When Ti5Co6Cu in Immm (under uniaxial strain of +3% in the [001] direction) is calculated with hybrid DFT (HSE06), the electronic density of states near the Fermi level (within about 0.4 eV) is 0.414 states/eV per atom, the strain energy is 7.938 meV per atom and the tension-positive uniaxial stress is 6.789 GPa.
When SrPdFeAs2 in F222 (under uniaxial strain of +2.4% in the [001] direction) is calculated with DFT (LDA), the electronic density of states near the Fermi level (within about 0.4 eV) is 0.626 states/eV per atom and the max. atomic spin moment ms is 2.070 μB.
When LaRu12B6 in R-3m is calculated with r2SCAN+SOC, the electronic density of states near the Fermi level (within about 0.4 eV) is 0.711 states/eV per atom.
We ran DFT (LDA) on Rh2Pt4In7Sn in Pm and found that its electronic density of states near the Fermi level (within about 0.4 eV) is 0.496 states/eV per atom.
When TaVPd10 in C2/m is calculated with DFT (PBEsol), the electronic density of states near the Fermi level (within about 0.4 eV) is 0.806 states/eV per atom, the spin polarisation of the electronic states near the Fermi level is 17.77 % and the max. atomic spin moment ms is 0.884 μB.
We ran r2SCAN+D3(BJ) on ZrTeSe in P-3m1 (same cell size and shape as PdTeSe) and found that its electronic density of states near the Fermi level (within about 0.4 eV) is 0.308 states/eV per atom, its Hill shear modulus is 24.52 GPa, its Young's modulus E in the Hill approximation is 66.56 GPa, its c11 is 149.8 GPa, its c12 is 85.37 GPa and its c13 is 151.9 GPa.
We ran DFT (PBEsol) on Nb3Mo2Ru in Cmmm (biaxially strained by +0.75% in the (001) plane) and found that its electronic density of states near the Fermi level (within about 0.4 eV) is 0.590 states/eV per atom, its strain energy is 2.347 meV per atom and its ⟨σ∥⟩ (tension positive) is 3.450 GPa.
We ran TASK on HfIr6Sn in Cmmm (ordered, space group P4/mmm) and found that its electronic density of states near the Fermi level (within about 0.4 eV) is 0.681 states/eV per atom.
We ran DFT (PBEsol) on PtCuO4 in I4_1md and found that its electronic density of states near the Fermi level (within about 0.4 eV) is 0.740 states/eV per atom, its spin polarisation of the electronic states near the Fermi level is -1.84 % and its max. atomic spin moment ms is 0.146 μB.
We ran BEEF-vdW on ordered Ta0.5Nb0.5Co2 in P6_3mc (nonmagnetic calculation) and found that its electronic density of states near the Fermi level (within about 0.4 eV) is 1.556 states/eV per atom and its relative energy (reference: run with ferromagnetic initial moments) is 8.55 meV per Co atom.
When MoCoPt2 in Pmm2 (parallel magnetic moments) is calculated with DFT (PBEsol), the electronic density of states near the Fermi level (within about 0.4 eV) is 0.991 states/eV per atom, the spin polarisation of the electronic states near the Fermi level is -22.20 % and the max. atomic spin moment ms is 1.698 μB.
We ran DFT (LDA) on NbPt4Se8Te2 in P3m1 (biaxially strained by +0.8% in the (0001) plane) and found that its electronic density of states near the Fermi level (within about 0.4 eV) is 0.368 states/eV per atom.
We ran DFT (r2SCAN) on Pb3Zn3SeTe5 in P3m1 (same cell size and shape as Cd3Zn3SeTe5) and found that its electronic density of states near the Fermi level (within about 0.4 eV) is 0.114 states/eV per atom.
When NbWB2 in P1 (P1-ordered, unlike-pair fraction 60%) is calculated with DFT (PBEsol) (remark: doubtful: it relaxed to a cell whose proportions differ from the given one's by over 8%), the electronic density of states near the Fermi level (within about 0.4 eV) is 0.346 states/eV per atom and the E − E(Amm2 ordering) is -0.516 meV per atom.
We ran DFT (LDA) on HfTa2Ir3Zn6 in Cmm2 and found that its electronic density of states near the Fermi level (within about 0.4 eV) is 0.502 states/eV per atom.
We ran r2SCAN+rVV10 on NbWTa2Te8 in Pmm2 (same cell size and shape as NbWRe2Te8) and found that its electronic density of states near the Fermi level (within about 0.4 eV) is 0.588 states/eV per atom.
We ran rev-vdW-DF2 on Ga3B5N6As2 in Pmm2 (same cell size and shape as Al3B5N6As2) and found that its electronic density of states near the Fermi level (within about 0.4 eV) is 0.214 states/eV per atom.
We ran DFT (PBEsol) on Zr2Ti2Mo3N7 in R3m and found that its electronic density of states near the Fermi level (within about 0.4 eV) is 0.507 states/eV per atom.
We ran DFT (PBEsol) on TiNb2AlC2 in P6_3/mmc (+1.12% shear deformation between [1-100] and [0001]) and found that its electronic density of states near the Fermi level (within about 0.4 eV) is 0.302 states/eV per atom, its strain energy is 0.796 meV per atom and its σ_shear is 1.784 GPa.
We ran rVV10 on AlGa3Sn4S4 in Pm (remark: doubtful: the cell's symmetry or starting geometry may have kept it from a lower structure) and found that its electronic density of states near the Fermi level (within about 0.4 eV) is 0.363 states/eV per atom.
When ZrMo3V2N6 in P3m1 is calculated with DFT (LDA), the electronic density of states near the Fermi level (within about 0.4 eV) is 0.452 states/eV per atom.
When Au2Cu in Cmcm is calculated with WC, the electronic density of states near the Fermi level (within about 0.4 eV) is 0.291 states/eV per atom.
When TaRuCoGa in P4/nmm is calculated with DFT (PBEsol), the electronic density of states near the Fermi level (within about 0.4 eV) is 0.494 states/eV per atom and the E − E(F-43m ordering) is -60.91 meV per atom.
When Ti2Ir in Fd-3m is calculated with DFT (LDA), the electronic density of states near the Fermi level (within about 0.4 eV) is 1.274 states/eV per atom.